Calculated properties

[PBEsol on r2SCAN geometries] purple plague (AuAl2) [Fm-3m, no. 225], vacancy-mediated migration of Na, substitutional on the Al site, paired with an Al vacancy, chemical potentials limited by the elemental phases or spontaneous vacancy formation, competing compounds neglected (remark: the same calculation in r2SCAN missed its lab check; diffusion in real samples may be far faster): activation energy for diffusion including vacancy formation in the gold-rich limit = 1.95 eV, activation energy for diffusion including vacancy formation in the aluminum-rich limit = 2.63 eV
[HISS + one-dimensional multiphonon theory with HSE06 coupling] 4H-silicon carbide, As replacing Si neighboring the H interstitial, h configuration on the Si sublattice, M(q = +2) = 0 μ_B, M(q = +1) = 1 μ_B, with the q = +1 state metastable (remark: one charge is never the lowest (negative U); the pair isn't bound at some charges; one vibration describes it poorly; from an extrapolated curve; near or past the s-wave limit, so it only shows fast capture; such values missed their lab check badly, and real capture can be far faster): electron trapping cross-section at 300 K, direct multiphonon mechanism, trap charge +2 before capture = 9.8e-14 cm²
[r2SCAN+rVV10//rev-vdW-DF2] the reaction RhCl3* → RhCl2* + Cl* on Rh(111) precovered with 11.9 H per nm², 1.01 nm² cell (remark: the same calculation in rev-vdW-DF2 missed its lab check on clean surfaces' barriers; the slab's lower magnetic state isn't used; the clean surface's value is doubtful): difference in gas-referenced transition-state energy between the covered and clean surfaces (covered − clean) = 1.24 eV
[LC-ωPBE-D3(BJ)/SMD//B3LYP-D4] aqueous cleavage of the Si-B bond of SiH2(OH)-BH3⁻ (a cluster model of boron-doped silicon) by OH⁻ with N(CH3)4⁺, 3 additional explicit water molecules, 1 M preassociated etchant, direct pathway without adduct formation (remark: this method missed its lab check): free energy of the pre-reaction complex with respect to the isolated reactants at 25 °C = 11.3 kJ/mol, relative Gibbs free energy of transition state 1 (H transfer, 25 °C, separated reactants = 0) = 140.5 kJ/mol, ΔG(INT) vs. separated reactants (bond intact, 25 °C) = 71.8 kJ/mol, Gibbs energy of the second transition state relative to the separated reactants (Si-O forms, Si-B breaks and 2 H transfers, 25 °C) = 118.0 kJ/mol, product-complex free energy at 25 °C, referenced to the free reactants = -97.7 kJ/mol
[r2SCAN meta-GGA] amorphous gallium zinc oxide with an atomic Ga:Zn ratio of 1:1, Zn atom (with a share of the trapped electrons; neighbours O at 1.93, 2.01 and 2.05 Å; nearest metal Ga at 2.50 Å; 2.74 Å from the defect) at interstitial H (charge -1; as a hydroxyl; nearest metals Zn at 2.4 Å, Zn at 2.4 Å, Zn at 2.6 Å, Zn at 2.7 Å and Zn at 3.2 Å) (remark: such values missed their lab check; a learned potential made the glass; metals trap two of the electrons; includes a lasting rearrangement of the glass): zinc-67 quadrupolar coupling C_Q = 16.5 MHz, EFG tensor asymmetry = 0.64
[r2SCAN+rVV10//rev-vdW-DF2] the reaction SiH3Cl* → SiH3* + Cl* on Si-terminated IrSi(011) (axes b < a < c) precovered with 19.1 Ir per nm², 1.57 nm² cell (remark: the same calculation in rev-vdW-DF2 missed its lab check on clean surfaces' barriers; it may split as it lands; the path may rise further; only an estimate, as no saddle converged; a reactant or product has no intact minimum; further bonds break past the saddle): intrinsic activation energy of the surface step, from the adsorbed reactant = 0.21 eV
[RPBE//r2SCAN+rVV10] F/Ag(100) with 6.0 F atoms nm⁻² adsorbed on the originally clean surface, reaction F(g) → F(surface), periodic surface cell, 1.33 nm² in area (remark: r2SCAN+rVV10 missed its lab check): integral reaction energy at this coverage, averaged from zero coverage = -3.26 eV
[r2SCAN-D4/SMD//B3LYP-D4] the aqueous oxidation of the Si-Si bond of SiH3-SiH3 (a cluster model of silicon) by H2O2 with H3O⁺, 3 further explicit waters, etchant at 1 mol/L, its parts already together, one-step oxidation (remark: this method missed its lab check): activation Gibbs energy ΔG‡ with respect to separated reactants, 2 Si–O bonds forming as Si–Si and O–O bonds break, with 2 H transfers, 25 °C = 98.3 kJ/mol
[r2SCAN meta-GGA] lutetium-doped HfO2, monoclinic P21/c polymorph, 6.25% cation-site substitution, 1.56% of O sites vacant as compensation, +2% biaxial strain relative to the polar phase's (001) plane, lowest-energy orientation for this phase, one Hf30Lu2O63 SQS cell (remark: not checked against measurements): pseudocubic short-axis length = 5.141 Å, length of the middle pseudocubic axis = 5.143 Å, longest pseudocubic lattice parameter = 5.360 Å
[r2SCAN meta-GGA] tantalum trialuminide (TaAl3) [I4/mmm, no. 139], (110) facet, Al3Ti-type (D0₂₂) lattice, 16.3 Å stepped slab with a 5.42 × 8.50 Å in-plane cell, the Ta atom lying 1.27 Å under the outermost atom: QTAIM atomic charge = -1.31 e, d_min(Ta-Al) = 2.642 Å
[optB86b-vdW on r2SCAN geometries] Nb4N3 [I4/mmm, no. 139], vacancy-mediated migration of Zr, substitutional on the Nb site, paired with a Nb vacancy, chemical potentials limited by the elemental phases or spontaneous vacancy formation, competing compounds neglected (remark: the same calculation in r2SCAN missed its lab check; diffusion in real samples may be far faster): activation energy for diffusion including vacancy formation in the niobium-rich limit = 5.85 eV, activation energy for diffusion including vacancy formation in the nitrogen-rich limit = 3.84 eV
[r2SCAN on r2SCAN+rVV10 geometries] adsorbate-free Pt (111) facet, C atom (in C5O5W; bonded to O and W; C-O 1.13 Å, C-W 2.04 Å) of the adsorbed product of the step W(CO)6 → W(CO)5* + CO*, surface concentration Γ = 0.94 nm⁻² (remark: the program warned about the relaxation's electronic state; the product may have lower forms): C Bader charge (ground state) = 0.98 e
[ωB97M-V//r2SCAN+rVV10 with a CCSD(T) cluster correction] Ge(001)-(2×1) with all other surface sites capped by H, reaction Ga(C2H5)2* → GaH(C2H5)* + C2H4(g) (β-hydride elimination; the group's β H atom goes to the Ga atom that bore the alkyl) at the two atoms of one dimer (Ge-Ga(C2H5)2 and Ge-H), slab model with a 2.56 nm² lateral cell (remark: not checked against measurements): energy change of reaction, final state = separated products = 1.46 eV, ΔE(ads. products), pre-desorption reaction energy = 0.88 eV, energy of desorption of the gaseous product = 0.59 eV
[r2SCAN on HSE06 geometries] β-gallium(III) oxide [C2/m, no. 12], Rh replacing Ga, charge +2, spin 1, on the Ga site with 6 O at a mean 2.00 Å, about Cs symmetry, nucleus: Rh with 6 O at 1.91 to 2.01 Å, part of the defect and with the most spin (remark: transition-metal guests' couplings missed their lab check; the orbital term is left out, and may be large): ¹⁰³Rh isotropic hyperfine parameter a = 31.5 MHz, anisotropic ¹⁰³Rh hyperfine constant b (A∥ = a + 2b) = -8.84 MHz
[r2SCAN ΔSCF on r2SCAN+rVV10 geometries] bare Cu(100), O atom (bonded to N, and to Cu of the surface) of intact adsorbed N2O, coverage 0.99 per nm² (remark: not checked against measurements; at best metastable, as a reacted form is lower): BE(O 1s) + Φ(adsorbate-free surface) − BE(O 1s, O bonded to N in N2O gas) = -7.07 eV, O 1s BE shift, initial-state part (adsorbate-free surface WF added, reference: O bonded to N in gas-phase N2O) = -2.26 eV, electronic relaxation part of the work-function-corrected oxygen 1s XPS shift vs. O attached to N in N2O vapour (Φ of the adsorbate-free surface added) = -4.81 eV
[r2SCAN+rVV10] InGaZnO4 glass, reaction Ga-O + NH3 → Ga-NH2 + H-O of one molecule with one Ga-O bond, at one 1.91 Å bond picked for a low transition state, with the attacked Ga bonded to 5 O, and the leaving O to 2 Ga and 1 In at angles of 104° and 105° to the bond, before the molecule comes (remark: a learned potential made the glass): q_Bader(attacked Ga) = 1.94 e, Bader charge on the leaving O atom = -1.28 e